{"formula": "Bi₃Ir", "sg": "Pnma", "xc": "r2SCAN+D4", "worst-axis ρλ product [10⁻¹⁶ Ω m²]": 39.1, "plasma frequency anisotropy ω_p,max/ω_p,mid": 1.41}